Calculated properties

B3LYP-D4/C-PCM with no outer waters predicts that the [TeOF5(OH)]²⁻ dianion in the aqueous phase (PBPY-7, singlet) has a d(O–H) of the most positively charged hydrogen of 0.976 angstrom, a zero point energy EZP of 67.3 kJ mol⁻¹ and a coordination number of Te of 7.

RPBE at r2SCAN's lattice gives Mg on Si's site next to Si on N's site in β-Si3N4 in P63/m (charge -2, C1 but nearly Cs symmetry, local vibrational mode: the 2nd highest of 4 found about its light atoms, mostly of atoms other than the defect's Mg) (remark: further local modes may be missing) a harmonic wavenumber ν̃ of 1185 cm^-1.

ωB97X-D3(BJ) gives gaseous MoCl3(NCMe)2 (name: bis(acetonitrile)trichloromolybdenum) a ∠N–Mo–N of 180 deg.

a collision-limit estimate on CCSD(T)//PBE0-D3(BJ) gives the gas-phase reaction [ZnH(NEtMe)]2 → 2 ZnH(NEtMe) (remark: not checked against measurements) a log10 of the upper-bound first-order rate constant (s⁻¹) in the high-pressure limit at 200 °C of 1.7, a log10 of the upper-bound first-order rate constant (s⁻¹) in the high-pressure limit at 300 °C of 4.9 and a log10 of the upper-bound first-order rate constant (s⁻¹) in the high-pressure limit at 400 °C of 7.1.

r2SCAN+rVV10 gives polar orthorhombic (Pca21) HfO2 with Sn on 18.8% of the cation sites (stress-free, one quasi-random Hf26Sn6O64 cell, lowest unconstrained path found for polarization reversal in 32 formula units) (remark: not checked against measurements; the path passes a structure below both polar states; the saddle is unconfirmed; its saddle is one of uniform reversal) a ferroelectric switching energy barrier of 26.5 meV per formula unit.

scalar-relativistic Hartree-Fock gives an isolated neutral H–Sr atom pair (lowest state found, referenced to the free atoms) (remark: not checked against measurements) an E_int at R = 0.05 Å of 7321.9 eV, an E_int at R = 0.07 Å of 4589.8 eV, an E_int at R = 0.1 Å of 2696.9 eV, an E_int at R = 0.125 Å of 1880.6 eV, an E_int at R = 0.15 Å of 1368.8 eV and an E_int at R = 0.2 Å of 791.5 eV.

ωB97X-D3(BJ) gives gaseous RuI(CO)3⁺ (singlet, cation of: tricarbonyliodoruthenium) a widest C–Ru–I angle of 162 deg.

rev-vdW-DF2 predicts that C2H2 on Al-terminated Al3Ti(110) (remark: this method missed its lab check on binding energies) has a ΔG of adsorption at 200 °C and a pressure of 10 Pa, harmonic adsorbate model of -1.03 eV, a ΔG of adsorption at 300 °C and a pressure of 10 Pa, harmonic adsorbate model of -0.78 eV and a ΔG of adsorption at 400 °C and a pressure of 10 Pa, harmonic adsorbate model of -0.52 eV.

DFT-HSE06 predicts that the point defect Fe_i in c-Si (charge +1, spin 3/2, about C3v symmetry, nucleus: Si with 4 Si at 2.35 to 2.36 Å, 4.53 Å from the atom with the most spin, mean of 3 alike) has a spin-up minus spin-down electron count in the atom's Voronoi cell of 0.004 electrons, a s-projected spin magnetization within the atom's PAW sphere of 0.001 electrons and a PAW-sphere p spin population of the atom of 0.002 electrons.

RPBE//rev-vdW-DF2 predicts that the reaction of adsorbed RuCl with adsorbed H to give adsorbed Ru and adsorbed HCl on the (0001) surface of ruthenium (remark: probably too high; only an estimate, as no saddle converged; the top lies below the separated reactants or products) has an activation energy relative to the separately adsorbed reactants of 1.86 eV.

one-shot HSE06 on r2SCAN+rVV10 orbitals and geometries gives a free-standing (011) film of 8 cation layers cut from monoclinic (P21/c) ZrO2 (with 2 × (O replaced by 2 F) on each face per 38 Å² cell) (remark: not checked against measurements) a surface formation energy (mean of both faces, relative to the crystal and free HF and H2O at 0 K) of -0.5 J/m², an E − E_ref (ref.: bulk monoclinic P21/c with isolated HF and H2O at 0 K) of -159.6 meV per cation, an energy of the exchange reaction between the bare film and HF, evolving H2O, per O replaced by 2 F (negative if exothermic) of -2.398 eV and a Δ(E_vac − E_VBM) relative to the bare film (bulk VBM, mean of the two faces) of 3.28 eV.

r2SCAN+rVV10 predicts that the reaction Cl(g) → Cl(surface) on Cl/Ir(111) with 15.7 Cl atoms nm⁻² adsorbed on the originally clean surface (surface unit cell of 0.76 nm²) (remark: this method missed its lab check; a rebuilt layer, which a real surface needn't reach) has a mean differential reaction energy over the range from zero to this coverage of -2.56 eV.

LAK on r2SCAN geometries predicts that a Ga atom (bonded to 4 O; 2.97 Å from the defect) at interstitial H (charge +1; as a hydroxyl; nearest metals Zn at 2.4 Å, In at 2.5 Å, In at 2.7 Å, Ga at 3.0 Å and In at 3.0 Å) in amorphous In-Ga-Zn-O (In:Ga:Zn = 3:1:2) (remark: such values missed their lab check; a learned potential made the glass) has a C_Q(⁷¹Ga) of -8.6 MHz.

DD-PBE0 predicts that Cl_O in amorphous Ga-Zn oxide (Ga:Zn = 1:1) (O site originally coordinated by two Ga at 1.84 and 1.86 Å and one Zn at 1.94 Å) (remark: a learned potential made the glass; not checked against measurements; one site in one model) has a V_O filling energy per ½Cl2 (charge 0 vacant, +1 occupied, εF at the CBM, negative if energy is released) of -0.48 eV and a V_O filling energy per ½Cl2 (charge +2 vacant, +1 occupied, εF at the CBM, negative if energy is released) of -2.65 eV.

HSE06 on r2SCAN geometries gives an H atom (neighbours Zn at 1.65 Å (which has 3 O), In at 2.16 Å (4 O); nearest O at 2.81 and 2.87 Å) at an O vacancy holding one H (charge 0; as H on metal; the missing O was bonded to 1 In, 1 Ga and 1 Zn; nearest metals Zn at 1.9 Å, In at 2.2 Å, Ga at 2.9 Å, Zn at 3.3 Å and Zn at 3.7 Å) in amorphous In-Ga-Zn-O (In:Ga:Zn = 1:3:2) (remark: not checked against measurements; a learned potential made the glass; this form is never the stable one in HSE06) a ¹H Fermi contact hyperfine coupling of 90 MHz, a ¹H hyperfine interaction along the principal axis of weakest coupling of 86.0 MHz, a second-strongest principal hyperfine coupling to the hydrogen-1 nucleus of 87.0 MHz and a largest-magnitude eigenvalue of the ¹H hyperfine matrix of 97.0 MHz.

ωB97M-V//ωB97X-D3(BJ) predicts that the gas-phase dissociative electron attachment e⁻ + tBuBr → tBu⁻ + Br (parent molecule: tert-butyl bromide) (remark: not checked against measurements) has a 0 K thermochemical threshold energy of 3.03 eV.